DFT results

Within HSE06, a Si atom (bonded to 3 O at 1.63 to 1.66 Å and 1 Si at 2.42 Å; 0.0 Å from the defect's centre; at the interface) at a Si dangling bond (backed by two O and one Si) (charge +1; at the interface) in a stack of Si(001) with an overlayer of SiO2 (model 2) (remark: one small model of the interface; the defect has rebonded away from its first site) is found to have a Si IAO charge (ground state) of 1.48 e. Within HSE06, a Si atom (bonded to 3 O at 1.54 to 1.57 Å; 2.5 Å from the defect's centre; 4.8 Å into the amorphous SiO2 from the interface at the C face (000-1) of 4H-SiC) at an O vacancy (charge +2; 5.4 Å into the amorphous SiO2 from the interface at the Si face (0001) of 4H-SiC) in a stack of 4H-SiC with a nitrided SiO2 dielectric on its polar faces (remark: one small model of the interface; atoms move off their sites) is found to have a Si IAO charge (ground state) of 1.92 e.